compound & case & theory & effective coordination number (ECN) of Ce & mean bond length at Ce sites [angstrom] & effective coordination number (ECN) of Zr & mean bond length at Zr sites [angstrom] & effective coordination number (ECN) of O & mean bond length at O sites [angstrom] \\
\hline
polar orthorhombic (Pca21) ZrO2 with Ce on 6.25% of the cation sites & (111) film at +3% biaxial strain, one quasi-random Zr30Ce2O64 cell & r2SCAN+rVV10 & 6.6 & 2.278 & 6.4 & 2.153 & 3.2 & 2.160 \\